{"compound": "Cr2GaMo", "space_group": "P4_2/mmc", "method": "DFT (r2SCAN)", "number of electrons in occupied 4d states per Mo atom": 5.4, "occupied Mo 4d band center relative to the Fermi level [eV]": -2.61, "number of electrons in occupied 3d states per Cr atom": 5.0, "occupied Cr 3d band center relative to the Fermi level [eV]": -2.09, "number of electrons in occupied 4s states per Ga atom": 1.1, "occupied Ga 4s band center relative to the Fermi level [eV]": -7.58}
{"compound": "C2Cs2O6Pb", "space_group": "R-3m", "method": "DFT (r2SCAN)", "EFG V_zz (Cs) [×10²¹ V/m²]": 10.4, "cesium electric field gradient (EFG) asymmetry parameter": 0.00, "size of the Cs NMR quadrupolar coupling C_Q [MHz]": 0.865, "highest nuclear quadrupole resonance frequency of cesium [MHz]": 0.185, "EFG V_zz (Pb) [×10²¹ V/m²]": 12.6, "lead electric field gradient (EFG) asymmetry parameter": 0.00}
{"compound": "GeNaO5Pa", "space_group": "C2/c", "method": "DFT (r2SCAN)", "average Na Bader charge [e]": 0.91, "average Pa Bader charge [e]": 3.04, "average Ge Bader charge [e]": 2.47, "average O Bader charge [e]": -1.28}
{"compound": "Au4InLa2Zn3", "space_group": "P-4m2", "method": "DFT (r2SCAN)", "theoretical band-gap energy [eV]": 0.00}